DFT results

When HgBaS$_2$(1 2 0) surface (Pmc2$_1$) is calculated with r2SCAN+rVV10, the CBM depth below vacuum (semi-local functional) is 3.19 eV and the depth of the valence band maximum below the vacuum level in semilocal DFT is 4.63 eV.